DFT results

Compound  Symmetry  Theory  Average DOS within approximately ±0.4 eV of the Fermi level [states/eV per atom]
WMoTe4  P2_1/m, no. 11  optB88-vdW  0.308